Compound & Space group & Functional & Remark & Energy of formation [eV/atom] & experimental value \\
\hline
Sc3GaO6 & R3 & SevenNet-0 (machine-learned potential) & - & -3.1 & - \\
beta1-Ni$_{3}$Si & - & PBEsol & - & -0.5 & formation enthalpy -35.5 kcal/mol, or -0.385 eV/atom (298 K) \\
Sn5Mn6YGe & P-6m2 & PBEsol & doubtful: it includes the strain energy of another functional's geometry & -0.2 & - \\
Ca$_{6}$As$_{2}$I$_{3}$Br$_{3}$ & P$\bar{4}$m2, No. 115 & SevenNet-l3i5 (machine-learned potential) & - & -1.7 & - \\
YScIn$_{2}$N$_{4}$ & Pmm2, No. 25 & PET-MAD-S 1.6 (machine-learned potential) & - & -1.0 & - \\
Fe$_{3}$Ni$_{2}$ & C2/m, No. 12 & PBE & doubtful: it includes the strain energy of another functional's geometry & 0.0 & - \\
La$_{3}$YAl$_{4}$O$_{12}$ & Im$\bar{3}$m, No. 229 & PBE & - & -3.3 & - \\
InAl$_{3}$As$_{4}$ & Cc, No. 9 & MACE-MPA-0+D3(BJ) (machine-learned potential) & - & -0.3 & - \\
In$_{2}$AlAs$_{2}$Sb & P3m1, No. 156 & r2SCAN & - & -0.3 & - \\
Y$_{2}$CoAgSb$_{2}$ & R3m, No. 160 & PBE & doubtful: it includes the strain energy of another functional's geometry & -0.6 & - \\
Ba$_{2}$Pb$_{2}$ZrNb$_{3}$O$_{12}$ & I4mm, No. 107 & PBEsol & - & -2.6 & - \\
BaSrZrPbO$_{6}$ & P4$_{2}$/mmc, No. 131 & MACE-MPA-0 (machine-learned potential) & - & -2.6 & - \\
Hg5STe4 & Imm2 & LDA & - & -0.2 & - \\
low quartz (SiO$_{2}$) & - & PBE & doubtful: it includes the strain energy of another functional's geometry & -2.8 & formation enthalpy -911 kJ/mol, or -3.15 eV/atom (α quartz, 298.15 K) \\
Nb$_{3}$In & Pm$\bar{3}$n, No. 223 & PET-MAD-S 1.6 (machine-learned potential) & - & -0.1 & - \\
Co3Al & Pm-3m & PBEsol & - & -0.2 & - \\